Computed values

Formula; Space group; Case; Method; Result
Al4CaBaSe4Te4; C222; -0.75% uniaxial deformation along [010]; r²SCAN; "a-axis lattice constant 6.522 Å; b lattice parameter 11.57 Å; c-axis lattice parameter 11.48 Å; crystallographic density D_x 4.259 g/cm^3; ⟨d_NN⟩ 2.600 Å; shortest bond length from Al to its first coordination sphere 2.388 Å"
Pt2Ge2TeSe; P21; -2% uniaxial deformation along [010]; PBEsol; calculated minimum direct band gap 0.709 eV
In4N2AsSb; P-4m2; +0.5% uniaxial deformation along [100]; r²SCAN; "c-axis lattice parameter 11.64 Å; crystallographic density D_x 6.258 g/cm^3; ⟨d_NN⟩ 2.360 Å; shortest bond length from As to its first coordination sphere 2.575 Å; first-shell As bond distance (max.) 2.576 Å; average transverse strain -0.202 %"
FeRe7; Fm-3m; -; LDA (VWN); "DOS near E_F (about ±0.2 eV) 0.876 states/eV per atom; near-E_F spin polarization -8.71 %; highest spin magnetic moment among all atomic sites 0.377 μB"
Cu5Pt4Co3; P3m1; -1.5% uniaxial deformation along [11-20]; PET-OMat-S (machine-learned potential); "elastic strain energy 2.416 meV per atom; longitudinal stress in uniaxial tension (+) or compression (−) -4.011 GPa"
BiFe2F9; P321; on the lattice of BiCo2F9; PBEsol+DMFT; "largest long-lived d-shell local moment in the paramagnetic state 4.803 μB; largest instantaneous d-shell magnetic moment 4.821 μB"
MgMnCoPt; F-43m; -; r²SCAN+rVV10; enthalpy of formation -0.38 eV atom⁻¹
AlB2-type TiB2; -; -; PBEsol; DOS near E_F (about ±0.2 eV) 0.134 states/eV per atom